First-principles data

Q: What does r2SCAN give for the (10-14) surface of CsYSc2Te4 [R-3m]?
A: The surface energy is 0.4 J/m2.

Task: estimate the HSE06 result for CrSi₂P₄ [R3m].
Answer: calculated least direct gap 0.99 eV

Q: What does r2SCAN+rVV10 give for Sr₃Zn₂As₂S₂ [R-3m]?
A: The energy of formation is -1.6 eV/atom.

Task: estimate the r2SCAN result for CdZnSn₂O₆ [R-3].
Answer: volume 12 Å³/atom

Q: What does r2SCAN+rVV10 give for MgAl₆As₄Se₄ [I-42m]?
A: The bulk modulus is 54 GPa.

Task: estimate the r2SCAN+U result for Mg13Ni4VO18 [P4/nmm].
Answer: shear modulus 127 GPa and Young's modulus 307 GPa

Task: estimate the r2SCAN+rVV10 result for the Ba₃Th₂Ge₃ (10-10) surface [P6₃/mcm].
Answer: work function 2.5 eV

Q: What does r2SCAN give for Pt₄Ag₃Au₅ [P-3m1]?
A: The shear modulus is 32 GPa and the Young's modulus is 90 GPa.

Q: What does r2SCAN give for BaThZn₂Si₂ [P-3m1]?
A: The volume is 24 Å³/atom.

Q: What does r2SCAN give for Mg26Ti6O31 [Pm-3m] (no spin)?
A: The volume is 10 Å³/atom.

Task: estimate the the study of adsorption in HSE06+D4 (starting from r2SCAN+rVV10's structures) result for the RhPdAuIn₂ (001) surface [Amm2].
Answer: adsorption energy of H by HSE06+D4 -0.48 eV

Q: What does derived from HSE06, and from the study of self-trapping (r2SCAN, with the carrier's self-interaction removed), with any spin-orbit correction give for RbK2Li3Cu3(PO4)3 [P1]?
A: The calculated band gap, with any spin-orbit shift, less the depth of the self-trapped hole's level is 1.88 eV.